According to MEAM (force field), Ni3 Ti2 (space group Cmcm, no. 63) (+3% strain along [100], no Poisson relaxation) (remark: doubtful: it relaxed to a cell whose proportions differ from the given one's by over 8%) has an energy difference ΔE with respect to the unstrained lattice of 5.234 meV atom⁻¹ and a uniaxial stress σ (positive in tension) of 4.109 GPa.
According to r²SCAN+SOC, double perovskite LiLa₂TaO₆ (applied [100]–[010] shear of +2.4%) has an energy difference ΔE with respect to the unstrained lattice of 1.127 meV atom⁻¹ and a shear stress of 1.165 GPa.
At the PET-OMat-S (machine-learned potential) level, La4 Pd1 Pt3 Si4 (space group C2, no. 5) (under biaxial strain of -1% in the (001) plane) shows an energy difference ΔE with respect to the unstrained lattice of 1.749 meV atom⁻¹ and a mean biaxial stress (tension positive) of -1.305 GPa.
According to PET-OMat-S+D3(BJ) (machine-learned potential), C2 I1 K1 N2 (space group C2/m, no. 12) (+1% uniaxial strain parallel to [010]) has an energy difference ΔE with respect to the unstrained lattice of 0.108 meV atom⁻¹ and a uniaxial stress σ (positive in tension) of 0.105 GPa.